Calculated properties

hexagonal Ga2Ni3Ba in P6/mmm, no. 191 was studied in DFT-PBEsol, where its volume per atom equals 16 Å³/atom. KHg2AlS4 in I222 (at 0.5 GPa) was studied in AM05, where its computed electronic band gap equals 1.5 eV. orthorhombic NbTaHf2Ge2 in Immm, no. 71 was studied in r2SCAN+D3(BJ)-ATM+SOC, where its electronic DOS in a window of about ±0.2 eV centered on the Fermi energy equals 0.415 states/eV per atom. tetragonal InZrY2N in P4/mmm, no. 123 was studied in r2SCAN+rVV10, where its electronic DOS in a window of about ±0.2 eV centered on the Fermi energy equals 0.576 states/eV per atom. monoclinic MoPAs in C2/m, no. 12 was studied in DFT-PBEsol, where its lowest zone-center optical phonon frequency (negative if imaginary) equals 150.0 cm⁻¹. Experiment gives unstrained CuAu3 (ordered L1_2, Pm-3m) a band gap of 0 eV (metallic, no gap). L12 CuAu3 (uniaxial strain ∥ [111]: -4.5%, transverse dimensions constant) was studied in DFT-HSE06, where its computed electronic band gap equals 0.0 eV. TaNi5 in Cmmm was studied in MACE-MPA-0 (machine-learned potential), where its B0 equals 212 GPa. hexagonal La2LiC3O9F in P-6m2, no. 187 was studied in SevenNet-l3i5 (machine-learned potential), where its formation enthalpy equals -2.4 eV per atom.